{"formula": "InI", "sg": "Cmcm", "xc": "BEEF-vdW, with its ensemble's spread", "formation energy [eV/atom]": -0.6, "lab value": "formation enthalpy = -116.3 kJ/mol (298 K)"}
{"formula": "LiSrBO3", "sg": "P21/c", "xc": "rev-vdW-DF2", "formation energy [eV/atom]": -2.8}